DFT results

Task: estimate the GGA-PBE result for GaAgSSe (space group #7) (P1 configuration, 50% heteroatomic pairs).
Answer: formation energy per atom -0.5 eV/atom

Task: estimate the rSCAN result for Ta3SbN4O4 (space group #8).
Answer: atomic volume 14 Å³ per atom